Task: estimate the DFT-LDA result for alpha-gallium nitride (+2% uniaxial strain along [1-100]).
Answer: strain energy E$_s$ 3.945 meV/atom and uniaxial normal stress (compression negative) 5.829 GPa

Task: estimate the PET-MAD-S 1.6 (machine-learned potential) result for Hf4ZrN5 in R-3m (-0.5% biaxial strain in the (0001) plane).
Answer: strain energy E$_s$ 0.655 meV/atom and average in-plane stress (σ$_{xx}$ + σ$_{yy}$)/2 (tensile > 0) -1.789 GPa

Q: What does PET-OMAD-S (machine-learned potential) give for Al2PAs in P3m1 (+2% uniaxial strain along [0001])?
A: The strain energy E$_s$ is 3.415 meV/atom and the uniaxial normal stress (compression negative) is 2.524 GPa.

Q: What does r2SCAN meta-GGA give for MgO$_2$Zn in Cm, no. 8 (-1% biaxial strain in the (100) plane)?
A: The strain energy E$_s$ is 1.542 meV/atom and the average in-plane stress (σ$_{xx}$ + σ$_{yy}$)/2 (tensile > 0) is -2.139 GPa.